Simulation summary

Task: estimate the r²SCAN with HSE06 band edges result for a vacancy on the B sublattice (V_B) in monoclinic RbBS₃ (No. 14) (remark: further charges may be stable).
Answer: (-2/-3) triple acceptor level above the valence band 2.63 eV and (-2/-3) triple acceptor level below the conduction band 0.84 eV